DFT results

At the RPBE//rev-vdW-DF2 level, the reaction Ru(acac)2(CO)2* + H* → Ru(acac)(CO)2* + Hacac* on Ru(10-15) (Hacac: acetylacetone (enol), acac: acetylacetonate) (remark: this method puts whole depositions too far uphill) shows a reaction energy E_rxn, non-interacting separate adsorbates of -2.42 eV.
At the RPBE//rev-vdW-DF2 level, the step in which surface-bound cyclopentadienyl reacts with one O adatom to leave the CCHCHCHCH ring and OH bound to Mo(321) (remark: not checked against measurements) shows a reaction energy E_rxn, non-interacting separate adsorbates of 0.38 eV.
According to optB88-vdW//rev-vdW-DF2, the bond scission of adsorbed CHCHO that gives C2H2* and O* on rhodium (111) (remark: not checked against measurements) has a reaction energy E_rxn, non-interacting separate adsorbates of -0.23 eV.
According to rev-vdW-DF2//r2SCAN+rVV10, the reaction O-H* + Ru(EtCp)(dmpd) → O-Ru(EtCp)* + Hdmpd (Ru(EtCp)(dmpd) = (2,4-dimethylpentadienyl)(ethylcyclopentadienyl)ruthenium) at a full inhibitor layer of butylphosphonic acid (bound by BuPO3H2 + OH* → PC4H10O3* + H2O; 3.4 per nm²), less one molecule per cell, on amorphous SiO2 with 4.1×10¹⁴ OH/cm² (1.45 nm² cell) (remark: not checked against measurements; one patch of a glass that a learned potential made; the slab has a lower form) has a ΔE_rxn (separated reactants → adsorbed products) of 0.86 eV and a ΔEr for non-interacting reactants going to non-interacting products of 1.02 eV.